Bi₂S₂Se (Immm), (100) slab, 12.2 Å film / HSE06 (remark: doubtful: the cells may differ in a second way, such as a distortion that only some of them made, so their differences needn't come from the stated change) / calculated direct band gap 1.926 eV
Rb₂HOCl (P2₁/m) / PBEsol / calculated direct band gap 3.619 eV